At the DFT-HSE06 level, a neutral O vacancy (5-fold site) in LaCuO3 (space group Imma) (40-atom cell, from the pure elements) (remark: doubtful: it includes the strain energy of another functional's geometry) shows an E_form of -0.54 eV.
At the DFT-HSE06 level, neutral V_{Rh} in delafossite RhPdO2 (pure-element reservoirs, 28-atom supercell) (remark: doubtful: it includes the strain energy of another functional's geometry) shows an E_form of 4.46 eV.
According to r2SCAN+SOC, neutral C_{i} in Ba8Sr6Ir (space group R-3, rhombohedral) (pure-element reservoirs, 30-atom supercell) (remark: doubtful: it includes the strain energy of another functional's geometry) has an E_form of 0.89 eV.
According to PET-OMAD-S+D3(BJ) (machine-learned potential), neutral V_{Ga} (next to 4 P) in Ga8P3As3Sb2 (space group Amm2, orthorhombic) (pure-element reservoirs, 32-atom supercell) has an E_form of 3.63 eV.
At the DFT-r2SCAN level, neutral V_{In} (site 5 of 8) in In8PAs3Sb4 (space group Pm, monoclinic) (pure-element reservoirs, 32-atom supercell) shows an E_form of 3.00 eV.
According to MACE-MPA-0 (machine-learned potential), a neutral Hf vacancy (8-fold site) in Hf5Ge4 (space group P63/mcm) (36-atom cell, Ge-rich) has an E_form of 0.79 eV.
At the DFT-r2SCAN level, neutral V_{Ca} in CaZn2Al2 (space group I4/mmm, tetragonal) (pure-element reservoirs, 25-atom supercell) shows an E_form of 3.40 eV.
According to DFT-r2SCAN, neutral Cd_{i} in BaCdOSe (space group P6_3mc, hexagonal) (pure-element reservoirs, 32-atom supercell) has an E_form of 2.65 eV.
According to r2SCAN+rVV10, neutral V_{Si} (site 1 of 4) in SnSi2 (space group P2/m, monoclinic) (24-atom cell, Sn-rich growth conditions) has an E_form of 1.78 eV.
According to DFT-PBEsol, a neutral Ag-on-In antisite in Ag4InBi (space group F-43m) (24-atom cell, from the pure elements) has an E_form of 0.58 eV.
According to PET-OMat-S+D3(BJ) (machine-learned potential), neutral V_{Cd} in Cs2CaCd2S4 (space group C2/m, monoclinic) (pure-element reservoirs, 36-atom supercell) has an E_form of 3.18 eV.
At the DFT (LDA) level, a neutral Pt vacancy (next to 3 Se and 3 Te) in a sheet of Pt3Se4Te2 (27-atom cell, from the pure elements) (remark: doubtful: it includes the strain energy of another functional's geometry) shows an E_form of 2.77 eV.
At the DFT-PBEsol level, neutral V_{K} in K2MgCoH6 (space group P-3, trigonal) (pure-element reservoirs, 30-atom supercell) shows an E_form of 0.53 eV.
According to vdW-DF2, neutral V_{Mo} (next to 2 Mo, 4 Nb and 2 Ta) in TaNb2Mo5 (space group I4/mmm, tetragonal) (pure-element reservoirs, 32-atom supercell) (remark: doubtful: it includes the strain energy of another functional's geometry) has an E_form of 2.27 eV.
According to DFT-PBEsol, neutral V_{Mg} (8-fold site) in Mg3Pd4Sb (space group R-3m, rhombohedral) (pure-element reservoirs, 32-atom supercell) has an E_form of 2.57 eV.
According to DFT-HSE06, neutral As_{Pd} (site 2 of 3) in La2Pd4As3P (space group P-4m2, tetragonal) (pure-element reservoirs, 40-atom supercell) (remark: doubtful: it includes the strain energy of another functional's geometry) has an E_form of 2.02 eV.